{"compound": "a Si dangling bond (backed by three C) with added F near the interface of SiO2 on 4H-SiC(11-20)", "system": "0.8 Å into the 4H-SiC from interface 1", "method": "TASK", "remark": "one site in one model; a lower structure may be missing; the same calculation in HSE06 missed its lab check", "thermodynamic charge-state transition energy (+1/0) measured from the valence band top of 4H-SiC [eV]": 0.09}